{"formula": "ZnBeSi2As4", "sg": "I-4, #82", "xc": "LDA", "m_h* (harmonic average over directions) [mₑ]": 0.196}
{"formula": "GeSi2N4", "sg": "Fd-3m", "case": "at 7.5 GPa", "xc": "PET-OMat-S (machine-learned potential)", "isotropic average of the lattice thermal conductivity tensor at 300 K [W/mK]": 91.50, "Tr(κ_L)/3 at 300 K with zero isotopic mass variance [W/mK]": 101.6}
{"formula": "Te4AsP3Cl4", "sg": "P3m1, #156", "xc": "rVV10", "remark": "doubtful: it relaxed to a cell whose proportions differ from the given one's by over 8%", "polycrystalline shear modulus in the Voigt-Reuss-Hill approximation [GPa]": 21.29, "isotropic Young's modulus in the Voigt–Reuss–Hill (VRH) scheme [GPa]": 53.46, "elastic stiffness coefficient c11 [GPa]": 81.88, "elastic stiffness coefficient c12 [GPa]": 20.86, "elastic stiffness coefficient c13 [GPa]": 22.34, "elastic stiffness coefficient c33 [GPa]": 45.10}
{"formula": "BaCaZn", "sg": "P4/nmm, #129", "xc": "r2SCAN", "ΔH_f [eV/atom]": -0.14}
{"formula": "CaLaCoGa", "sg": "F-43m, #216", "xc": "PBEsol", "remark": "not the ground state", "ΔH_f [eV/atom]": -0.07}
{"formula": "NiCu2In4", "sg": "R-3m", "case": "+2% biaxial strain in the (0001) plane", "xc": "AM05", "remark": "doubtful", "strain energy E_s [meV per atom]": 4.041}
{"formula": "Pb2HgSn2S5", "sg": "R-3m, #166", "xc": "r2SCAN+SOC", "ΔH_f [eV/atom]": -0.40}
{"formula": "Zr2TiRh", "sg": "P4/mmm, #123", "xc": "MACE-MPA-0 (machine-learned potential)", "average volume per atom [Å3/atom]": 18.9}
{"formula": "GaAlNP", "sg": "Pmn2_1, #31", "xc": "HSE06", "ΔH_f [eV/atom]": -0.50}
{"formula": "Pb2AuI7", "sg": "P-1, #2", "xc": "LDA", "remark": "doubtful: it includes the strain energy of another functional's geometry", "ΔH_f [eV/atom]": -0.70}
{"formula": "BaTlS6I", "sg": "P-6m2, #187", "xc": "WC", "remark": "doubtful: it includes the strain energy of another functional's geometry", "ΔH_f [eV/atom]": -0.52}
{"formula": "AgLaPt", "sg": "P4/nmm", "case": "on the lattice of MgLaPt", "xc": "rVV10", "density of states within about 0.2 eV of the Fermi energy [states/eV per atom]": 0.486}